Formula	Space group	Case	Method	Remark	Result	experimental value
orthorhombic YScF6	Imma	-	GGA-PBE	-	crystal density 2.22 g cm⁻³; formation energy with respect to competing phases 26 meV atom⁻¹; cohesive energy per atom 5.92 eV atom⁻¹	-
Sr2NiUO6	C2/m	-	r2SCAN+U	-	largest site-resolved magnetic moment 1.69 μ_B; saturation magnetic polarisation J_s 0.00 T; FM stabilisation energy against the most favourable competing order -1 meV per magnetic atom	-
monoclinic Rh3IrBiSb3	Pm	-	r²SCAN	-	mean atomic volume 19 A^3/atom	-
tetragonal ZrBe2	P42/mmc	-	r²SCAN	-	crystal density 4.41 g cm⁻³; cohesive energy per atom 4.57 eV atom⁻¹; density of states at the Fermi energy 0.83 per eV per atom	ZrBe2 (P6/mmm): density = 4.429 g/cm³ (X-ray density)
monoclinic Mn2CrO4	C2/c	-	r2SCAN+U	-	crystal density 4.88 g cm⁻³; formation energy with respect to competing phases 12 meV atom⁻¹	-
cubic MgHfF6	Fm-3m	-	r²SCAN	-	crystal density 4.18 g cm⁻³; formation energy with respect to competing phases -10 meV atom⁻¹; cohesive energy per atom 5.66 eV atom⁻¹	-
CsCrVCl6	P3m1	-	r2SCAN+rVV10	-	mean atomic volume 29 A^3/atom	-
rhombohedral Y2Rh3Ge	R-3m	-	r²SCAN	-	mean atomic volume 18 A^3/atom	-
BaRhSi	P4/nmm	-	GGA-PBE	-	mean atomic volume 28 A^3/atom	-
ZnPS3	C2/m	-	HSE06	-	computed bandgap energy 3.2 eV	optical gap = 3.4 eV
orthorhombic CsMgFeF6	Imma	-	r2SCAN+U	-	largest site-resolved magnetic moment 4.08 μ_B; saturation magnetic polarisation J_s 0.00 T; FM stabilisation energy against the most favourable competing order -32 meV per magnetic atom	-
PdRhF6	R-3	-	r²SCAN	-	largest site-resolved magnetic moment 0.71 μ_B; saturation magnetic polarisation J_s 0.00 T; FM stabilisation energy against the most favourable competing order -4 meV per magnetic atom	-
hexagonal K3MoS3	P-62m	-	r2SCAN+rVV10	-	total magnetic moment per atom 0.0 μ_B/atom	-
trigonal SrIn2Te2Cl2	P3m1	-	r2SCAN+rVV10	-	total magnetic moment per atom 0.0 μ_B/atom	-
orthorhombic PdClF	Pmn21	-	r²SCAN	-	mean atomic volume 17 A^3/atom	-
Co3Fe3O8	C2/m	-	r²SCAN	-	largest site-resolved magnetic moment 3.78 μ_B; saturation magnetic polarisation J_s 0.08 T; FM stabilisation energy against the most favourable competing order -251 meV per magnetic atom	-
orthorhombic (NH4)2(Br2)Br2	Cmce	-	r2SCAN+rVV10	-	crystal density 2.55 g cm⁻³; cohesive energy per atom 2.93 eV atom⁻¹	-
trigonal VSiF6	P-31c	-	r2SCAN+U	-	computed bandgap energy 3.7 eV	-
monoclinic Sr3CaMnO5	C2/m	-	r2SCAN+U	the magnetic order is undecided	largest site-resolved magnetic moment 4.38 μ_B; saturation magnetic polarisation J_s 0.00 T; FM stabilisation energy against the most favourable competing order 0.0 meV per magnetic atom	-
tetragonal LuY2H6	P4/nmm	-	r²SCAN	-	mean atomic volume 11 A^3/atom	-
cubic AgTaXe2I6	Fm-3m	-	HSE06	-	total magnetic moment per atom 0.0 μ_B/atom	-
K2CuAlSb2	Pmma	no spin	GGA-PBE	-	crystal density 3.56 g cm⁻³; cohesive energy per atom 2.64 eV atom⁻¹; density of states at the Fermi energy 0.06 per eV per atom	-
orthorhombic GaSCl	Pmn21	-	GGA-PBE	-	formation enthalpy -0.9 eV atom⁻¹	-
rhombohedral Ra3Er4O9	R-3	-	r²SCAN	-	crystal density 9.11 g cm⁻³	-